Simulation summary

Calculations on GeSiO4 [C2] with PBE+U (remark: doubtful) yield a mh* (harmonic average over directions) of 3.485 mₑ. With rev-vdW-DF2, we obtain for MoWTe4 (molybdenum tungsten telluride) [P-6m2] (remark: doubtful) a mh* (harmonic average over directions) of 1.418 mₑ. With GFN1-xTB (tight binding), we obtain for W4Se7Te [Cm] (+1.2% biaxial strain in the (100) plane) a mh* (harmonic average over directions) of 0.807 mₑ, a strain energy of 3.115 meV atom⁻¹ and a mean in-plane stress (negative in compression) of 2.169 GPa. With WC, we obtain for HfGeO4 (hafnium germanate) [P-4m2] (remark: doubtful) a mh* (harmonic average over directions) of 1.669 mₑ. With PBE, we obtain for Mg6ZnO7 (magnesium zinc oxide) [R-3m] (uniaxial [11-20] strain of +2%) a mh* (harmonic average over directions) of 1.649 mₑ. Calculations on TiSiC2 [P3m1] with RPBE yield a mh* (harmonic average over directions) of 0.327 mₑ. Calculations on SnGeSi4O12 [C2] ((001) plane strained biaxially by -2%) with PBE yield a mh* (harmonic average over directions) of 3.106 mₑ, a strain energy of 3.910 meV atom⁻¹ and a mean in-plane stress (negative in compression) of -1.890 GPa. Calculations on Mg3HgS2Se2 [Cm] with PBE (remark: doubtful) yield a mh* (harmonic average over directions) of 0.762 mₑ. With r2SCAN+rVV10, we obtain for ZrWO5 [C2] (C2 order) a mh* (harmonic average over directions) of 2.834 mₑ and a total-energy difference E − E(ordered Amm2) of -67.83 meV atom⁻¹. With PBE, we obtain for Cd5Be3Te8 (cadmium beryllium telluride) [Cm] a mh* (harmonic average over directions) of 0.252 mₑ. Calculations on SnGeSi2O8 [Imm2] (+2% biaxial strain in the (010) plane) with LDA yield a mh* (harmonic average over directions) of 1.293 mₑ. With r2SCAN+D3(BJ)-ATM, we obtain for Ba3ZrTi2O9 [Amm2] (+2% biaxial strain in the (001) plane) (remark: doubtful) a mh* (harmonic average over directions) of 1.486 mₑ.